First-principles data

crystal	symmetry	method	result
bismuth(V) fluoride (BiF₅)	I4/m	DFT-HSE06	calculated smallest direct band-gap energy E_g,dir 4.40 eV; calculated band-gap energy (incl. SOC) 4.12 eV
K₂Zn₂O₃	P2₁/c	DFT-HSE06	calculated smallest direct band-gap energy E_g,dir 3.15 eV
Mg3Hf2Ta2N8	C2/m	DFT-HSE06	calculated smallest direct band-gap energy E_g,dir 1.30 eV; crystallographic density D_x 8.63 g cm⁻³; energy above the convex hull of competing phases 87 meV/atom
monoclinic bismuth scandium oxide	-	DFT-HSE06	calculated smallest direct band-gap energy E_g,dir 4.05 eV